First-principles data

compound	space group	case	experiment	method	remark	result
Al₂Ga₃BAs₆	P3m1	Si atom occupying an Al lattice site (SiAl) (site 1 of 2), 1 of 6 replaced	-	r2SCAN meta-GGA	-	substitution energy 2.0 eV
La₈Ge₅Sb	I4̄	neutral La vacancy (VLa) (3-fold site), 28-atom host supercell	-	optB86b-vdW	doubtful	density of states within about 0.4 eV of the Fermi level 0.619 states/eV per atom
Bi₄Sb₂S₂Te₇	P1	two-dimensional (2D) nanosheet, thickness of 2 layers	-	HSE06+D3(BJ)	-	theoretical smallest direct gap 0.836 eV
PtNa₂S₂ (010)	Immm	slab thickness = 6.6 Å	-	r2SCAN meta-GGA	-	surface energy 0.4 J/m2
Al₃Pu	Pm3̄m	neutral Pu vacancy (VPu), 32-atom host supercell	-	DFT (PBEsol)	-	mean outward shift of the defect site's first shell of neighbours -0.095 Å; largest shift of a host atom 0.095 Å
Cs2SnCl2At2	I4/mmm	Ga substituting for Sn, 1 in 5	-	r2SCAN+D3(BJ)	doubtful	net spin moment of the cell 0.500 μB; largest spin moment on one atom 0.145 μB
GaZn₂Sc₃ (112̄0)	P3̄m1	slab thickness = 9.3 Å	-	PET-MAD-S 1.6 (machine-learned potential)	-	surface energy 1.4 J/m2
AlAu₄ (101)	I4/m	slab thickness = 11.6 Å	-	SCAN+rVV10	-	density of states within about 0.2 eV of the Fermi level 0.295 states/eV per atom
ThBrCl	P2₁/m	two-dimensional (2D) nanosheet, thickness of 2 layers	-	DFT-LDA	-	theoretical band gap 0.0 eV
CoAuF₆	P1̄	-	-	LDA+U	-	theoretical band gap 1.0 eV
ZnHg₃MgTe₅	R3m	-	-	HSE06 hybrid DFT	-	lattice constant a 4.569 Å; lattice constant c 56.02 Å; density 6.538 g/cm³; mean distance to the nearest neighbour 2.780 Å; shortest distance between two atoms 2.674 Å
AlIrMn₂ (110)	F4̄3m	slab thickness = 6.2 Å	-	r2SCAN meta-GGA	-	mean distance to the nearest neighbour 2.586 Å; distance between the film's outermost nuclei 4.590 Å; shortest distance between two atoms 2.502 Å
MnLiF₄ (010)	P2₁/c	slab thickness = 7.0 Å	-	r2SCAN meta-GGA	-	largest spin moment on one atom 3.439 μB
CuAuSrGe₂ (100)	I4̄m2	slab thickness = 10.9 Å	-	DFT-LDA	doubtful: it includes the strain energy of another functional's geometry	surface energy 1.3 J/m2
Zn₄Pt₅Zr	P4/mmm	-	-	r2SCAN meta-GGA	-	density of states within about 0.4 eV of the Fermi level 0.343 states/eV per atom
Li₂O (dilithium oxide)	Fm3̄m	-	band gap 8.0 eV (single crystal)	r2SCANh	-	theoretical widest gap near the Fermi level 6.558 eV; theoretical gap between filled and empty levels 6.558 eV
Ca₇Sr	Fm3̄m	Y atom occupying a Sr lattice site (YSr), 1 of 4 replaced	-	r2SCAN meta-GGA	-	lattice constant a 11.21 Å; mean distance from the doped site to its 12 nearest neighbours 3.866 Å; change in volume per atom -1.861 %
NiMnSrAs₂	I4̄m2	-	-	DFT (PBEsol)	-	bulk modulus 68 GPa
GaZnTi	-	slab model of the (112̄0) surface, t ≈ 8 Å, outermost Ga atoms replaced with Pb	-	vdW-DF2	-	work function 4.5 eV
ScSbTe₃ (010)	Pnma	slab thickness = 8.4 Å	-	HSE06 hybrid DFT	-	theoretical band gap 1.4 eV
β-CaB₂H₈	P4₂/m	neutral H self-interstitial (Hᵢ), vs. pure elements, 44 atoms/cell	-	DFT (PBEsol)	-	formation energy 2.5 eV
ZnPt₂LaSi (100)	P4/nmm	slab thickness = 4.2 Å	-	rev-vdW-DF2	-	density of states within about 0.2 eV of the Fermi level 0.556 states/eV per atom
Sn₃Si₇	Imm2	neutral Sn vacancy (VSn) (site 2 of 3), 30-atom host supercell	-	r2SCAN meta-GGA	-	density of states within about 0.4 eV of the Fermi level 0.120 states/eV per atom
Zn₅CdS₆	R3	neutral interstitial H (Hᵢ), vs. pure elements, 24 atoms/cell	-	BLYP	doubtful: it includes the strain energy of another functional's geometry	formation energy 2.6 eV